r2SCAN ΔSCF on r2SCAN+rVV10 geometries run on α-cristobalite SiO2(101) with 4.9 Q³ silanols/nm², Sb atom (in C4H9O2Sb; bonded to 2 O, and to O of the surface) of the adsorbed product of the step O-Sb(OEt)2* + H → O-Sb(OEt)(OCHMe)* + H2 (earlier: Sb(OEt)3 binds at O-H and loses OEt as EtOH), adsorbed at an areal density of 0.61/nm² (remark: its lab check passed, but had no case like this; its calibration, in a metal, may not carry over; the product may have lower forms; less sure, as electrons probably drifted into a level that the hole pulls down) finished: Sb 3d5/2 binding energy (referenced to the vacuum level of the adsorbate-free surface, calibrated to one measured line) = 536.05 eV